First-principles data

formula	system	theory	remark	desorption energy of the gaseous product [eV]
alpha-cristobalite SiO$_2$ (101) surface, single silanol coverage 4.9 /nm²	reaction O-H* + Co(acac)2 → O-Co(acac)* + Hacac (first ligand exchange), 1.63 nm² cell	r²SCAN+rVV10	not checked against measurements	1.17
β-Si$_3$N$_4$(0001) surface with 6.0 NH$_2$/nm² and 6.0 NH/nm²	reaction N-H* + Co(iPr-amd)2 → N-Co(iPr-amd)* + HiPr-amd (first ligand exchange; iPr-amd = N,N'-diisopropylacetamidinato), 1.50 nm² cell	HSE06-D3(BJ)//r²SCAN+rVV10	not checked against measurements	0.98